Computed values

- CuIrTi6 (I4/mmm, No. 139): DFT-r2SCAN ⟨q_Bader⟩(Ti) 0.53 e, ⟨q_Bader⟩(Ir) -2.26 e, ⟨q_Bader⟩(Cu) -0.90 e
- Au4IrLa8Rh3 (R-3m, No. 166): DFT-r2SCAN ⟨q_Bader⟩(La) 1.44 e, ⟨q_Bader⟩(Rh) -1.62 e, ⟨q_Bader⟩(Ir) -1.82 e, ⟨q_Bader⟩(Au) -1.20 e
- CaCu2Si (R3m, No. 160): DFT-r2SCAN ⟨q_Bader⟩(Ca) 1.40 e, ⟨q_Bader⟩(Cu) -0.40 e, ⟨q_Bader⟩(Si) -0.61 e
- BaCsPaS4 (I4mm, No. 107): r2SCAN+rVV10 ⟨q_Bader⟩(Cs) 0.80 e, ⟨q_Bader⟩(Ba) 1.57 e, ⟨q_Bader⟩(Pa) 2.32 e, ⟨q_Bader⟩(S) -1.17 e